First-principles data

r2SCAN+rVV10 predicts that C5H9Al3FN2O12P3 (P-1, no. 2) has a shear modulus of 18.4 GPa, a Young's modulus of 47.8 GPa, a Poisson ratio of 0.30, a density of 2.16 g/cm³, a hydrostatic bulk modulus of 32.1 GPa and a universal anisotropy index of 3.1. r2SCAN predicts that InLaCa2O (P4/mmm, no. 123) has a shear modulus of 44.1 GPa, a Young's modulus of 106 GPa, a Poisson ratio of 0.21, a density of 4.79 g/cm³, a hydrostatic bulk modulus of 60.4 GPa and a universal anisotropy index of 0.24. r2SCAN+rVV10 gives C13H18O2 (P-1) a shear modulus of 6.5 GPa, a Young's modulus of 16.7 GPa, a Poisson ratio of 0.28, a density of 1.33 g/cm³, a hydrostatic bulk modulus of 12.8 GPa and a universal anisotropy index of 1.2. r2SCAN+rVV10 predicts that Cu3Sr2 (P-3m1, no. 164) has a shear modulus of 16.4 GPa, a Young's modulus of 42.8 GPa, a Poisson ratio of 0.30, a density of 4.59 g/cm³, a hydrostatic bulk modulus of 33.7 GPa and a universal anisotropy index of 2.3. r2SCAN+rVV10 predicts that Ga2BaSb2 (Pnma, no. 62) has a shear modulus of 29.0 GPa, a Young's modulus of 71.0 GPa, a Poisson ratio of 0.23, a density of 5.94 g/cm³, a hydrostatic bulk modulus of 42.3 GPa and a universal anisotropy index of 0.56. As measured, it has a density of 5.95 g/cm³ (orthorhombic, calculated from X-ray cell). r2SCAN gives GaCdAsS (R3m, no. 160) a shear modulus of 30.9 GPa, a Young's modulus of 80.1 GPa, a Poisson ratio of 0.30, a density of 5.02 g/cm³, a hydrostatic bulk modulus of 65.7 GPa and a universal anisotropy index of 0.73. r2SCAN+U predicts that Mg14NiFeO16 (Pmmm) has a shear modulus of 126 GPa, a Young's modulus of 304 GPa, a Poisson ratio of 0.20, a density of 3.95 g/cm³, a hydrostatic bulk modulus of 170 GPa and a universal anisotropy index of 0.08. r2SCAN+U predicts that CrYF5 (P21/c, no. 14) has a shear modulus of 15.7 GPa, a Young's modulus of 39.0 GPa, a Poisson ratio of 0.24, a density of 3.27 g/cm³, a hydrostatic bulk modulus of 22.7 GPa and a universal anisotropy index of 5.1. r2SCAN gives TaNbPt2 (Cmmm) a shear modulus of 127 GPa, a Young's modulus of 327 GPa, a Poisson ratio of 0.29, a density of 17.1 g/cm³, a hydrostatic bulk modulus of 258 GPa and a universal anisotropy index of 1.1. r2SCAN+rVV10 gives Y6SbSe5 (C2/m) a shear modulus of 39.4 GPa, a Young's modulus of 102 GPa, a Poisson ratio of 0.29, a density of 5.90 g/cm³, a hydrostatic bulk modulus of 81.8 GPa and a universal anisotropy index of 3.0. r2SCAN predicts that Ga8Co4Ca (I4/mmm, no. 139) has a shear modulus of 68.7 GPa, a Young's modulus of 170 GPa, a Poisson ratio of 0.24, a density of 7.42 g/cm³, a hydrostatic bulk modulus of 108 GPa and a universal anisotropy index of 0.09. r2SCAN predicts that Al2Zn10Ca (Fmmm, no. 69) has a shear modulus of 54.3 GPa, a Young's modulus of 133 GPa, a Poisson ratio of 0.23, a density of 6.07 g/cm³, a hydrostatic bulk modulus of 80.6 GPa and a universal anisotropy index of 0.19. r2SCAN predicts that TiTaSi2As2 (P4mm) has a shear modulus of 103 GPa, a Young's modulus of 252 GPa, a Poisson ratio of 0.22, a density of 7.59 g/cm³, a hydrostatic bulk modulus of 152 GPa and a universal anisotropy index of 0.25. r2SCAN+rVV10 predicts that Ga4Se3S (P63mc) has a shear modulus of 20.4 GPa, a Young's modulus of 50.7 GPa, a Poisson ratio of 0.24, a density of 4.78 g/cm³, a hydrostatic bulk modulus of 27.3 GPa and a universal anisotropy index of 3.4. r2SCAN gives Nb2W3B2 (C2/m) a shear modulus of 150 GPa, a Young's modulus of 382 GPa, a Poisson ratio of 0.28, a density of 13.3 g/cm³, a hydrostatic bulk modulus of 284 GPa and a universal anisotropy index of 0.66. r2SCAN gives NASICON-type Ti2P3O12 a shear modulus of 44.3 GPa, a Young's modulus of 115 GPa, a Poisson ratio of 0.30, a density of 2.72 g/cm³, a hydrostatic bulk modulus of 79.4 GPa and a universal anisotropy index of 1.6. r2SCAN gives Pt3RhY2Si4 (P-4m2, no. 115) a shear modulus of 64.6 GPa, a Young's modulus of 172 GPa, a Poisson ratio of 0.33, a density of 9.64 g/cm³, a hydrostatic bulk modulus of 172 GPa and a universal anisotropy index of 0.28. r2SCAN gives ZnCaGe (P63/mmc, no. 194) a shear modulus of 46.2 GPa, a Young's modulus of 109 GPa, a Poisson ratio of 0.18, a density of 4.56 g/cm³, a hydrostatic bulk modulus of 52.2 GPa and a universal anisotropy index of 0.70. r2SCAN+U gives TiNiZnO4 (Imma, no. 74) a shear modulus of 69.9 GPa, a Young's modulus of 186 GPa, a Poisson ratio of 0.33, a density of 5.28 g/cm³, a hydrostatic bulk modulus of 181 GPa and a universal anisotropy index of 0.60. r2SCAN+rVV10 predicts that C17H19ClN2O3 (C2) has a shear modulus of 6.0 GPa, a Young's modulus of 16.2 GPa, a Poisson ratio of 0.34, a density of 1.50 g/cm³, a hydrostatic bulk modulus of 16.1 GPa and a universal anisotropy index of 1.8. r2SCAN+U predicts that V2FeO5 (Cmcm, no. 63) has a shear modulus of 78.8 GPa, a Young's modulus of 208 GPa, a Poisson ratio of 0.32, a density of 4.41 g/cm³, a hydrostatic bulk modulus of 189 GPa and a universal anisotropy index of 0.30. r2SCAN gives Pt6MnMg5 (Immm, no. 71) a shear modulus of 67.0 GPa, a Young's modulus of 174 GPa, a Poisson ratio of 0.30, a density of 12.1 g/cm³, a hydrostatic bulk modulus of 143 GPa and a universal anisotropy index of 0.83. r2SCAN gives La8Au2Zn (C2/m) a shear modulus of 16.3 GPa, a Young's modulus of 42.2 GPa, a Poisson ratio of 0.29, a density of 7.60 g/cm³, a hydrostatic bulk modulus of 33.4 GPa and a universal anisotropy index of 0.62. r2SCAN+U predicts that Cr4Co3LaO12 (Im-3, no. 204) has a shear modulus of 107 GPa, a Young's modulus of 276 GPa, a Poisson ratio of 0.29, a density of 5.99 g/cm³, a hydrostatic bulk modulus of 221 GPa and a universal anisotropy index of 0.22.